DFT results

| Crystal | Case | Theory | Remark | Result |
|---|---|---|---|---|
| free-standing (001) slab of polar orthorhombic (Pca21) ZrO2 with 8 cation layers | polar axis c, with 2 × (O replaced by 2 F) on each face per 27 Å² cell, faces named by its polarization as cut | one-shot HSE06 on r2SCAN+rVV10 orbitals and geometries | not checked against measurements; the film left that phase as it relaxed, and what it became depends on the search; rough, as the bare film leaves this phase | energy change from the bare film (per O replaced by 2 F, taking up HF and giving off H2O, negative if favorable) -2.428 eV |
| free-standing (001) slab of polar orthorhombic (Pca21) Hf0.5Zr0.5O2 with 6 cation layers | polar axis c, Hf and Zr in alternate planes, with 1 × (OH⁻ added on the positive face and H⁺ added on the negative face) per 26 Å² cell | PBEsol on r2SCAN+rVV10 geometries | not checked against measurements; rough, as the bare film leaves this phase | energy change from the bare film (per pair of charges put on the faces, taking up H2O, negative if favorable) -1.186 eV |
| free-standing (011) slab of polar orthorhombic (Pca21) HfO2 with 8 cation layers | polar axis c, at -1.5% biaxial strain, with 1 × (OH⁻ added on the positive face and H⁺ added on the negative face) per 36 Å² cell | HSE06 on r2SCAN+rVV10 geometries | not checked against measurements; rough, as the bare film leaves this phase | energy change from the bare film (per pair of charges put on the faces, taking up H2O, negative if favorable) -0.733 eV |